DFT results

- a free-standing (001) film of 6 cation layers cut from polar orthorhombic (Pca21) Hf0.5Zr0.5O2, polar axis c, Hf and Zr in alternate planes, 1×2 cell, with 2 × (OH⁻ added on the positive face and H⁺ added on the negative face), doped with 1 La for Hf and 1 F for O per 53 Å² cell, dopants in the outermost cation layer at the polarization's negative face: one-shot HSE06 on r2SCAN+rVV10 orbitals and geometries (remark: the same calculation in r2SCAN+rVV10 missed its lab check; includes a lasting rearrangement of the host with the dopants in the middle; includes a rearrangement of a face with the dopants in the middle) segregation energy, E(La at site) − E(La at slab centre) -1.847 eV per La